Simulation summary

Compound, Space group, System, Theory, Remark, Result
NbCoSi, "F-43m, #216", -, GGA-PBEsol, -, directionally averaged hole effective mass (harmonic mean) 0.545 m_0; GH 114.1 GPa; Hill-averaged Young's modulus 289.7 GPa; elastic constant C11 363.2 GPa; elastic constant C12 132.9 GPa
Hg2AsI2, "P-1, #2", -, r2SCAN+D3(BJ)-ATM, -, E_form -0.39 eV per atom
PtAg2, Cmcm, -, EAM (force field), -, V/N 15.7 Å^3/atom
In5NP3As, "Imm2, #44", uniaxial strain ε = -2% along [100], SevenNet-l3i5 (machine-learned potential), -, total energy per atom referenced to zero strain 2.536 meV per atom; uniaxial stress (tension positive) -1.643 GPa
CuPdNi2Ge2, "P4mm, #99", -, DFT-LDA, -, density of states N(E) averaged over approximately EF ± 0.2 eV 0.482 states/eV per atom
ordered Hg0.5Zn0.5S, "Pmn21, #31", -, DD-RSH-CAM, -, calculated VBM–CBM gap 1.84 eV
aluminum monotelluride, "C2/m, #12", -, rMS-RPBEl, -, V/N 24.7 Å^3/atom
LiAgPb2Br6, "R3, #146", -, GGA-PBEsol, -, calculated VBM–CBM gap 2.83 eV
TiAgIn, "F-43m, #216", -, GGA-PBEsol, -, V/N 20.3 Å^3/atom
ordered Mg0.75Cd0.25Te0.5S0.5, "Cmm2, #35", -, vdW-DF3-opt2, -, E_form -1.01 eV per atom
chalcopyrite magnesium silicon arsenide, -, applied [001]–[100] shear of +5.4%, DFT-LDA, doubtful, mean clamped-ion dielectric constant 10.48; n∞ (orientational average) 3.237
kesterite copper zinc germanium sulfide, -, -, GGA-PBEsol, without LO-TO splitting, highest optical phonon frequency at Γ 363 cm-1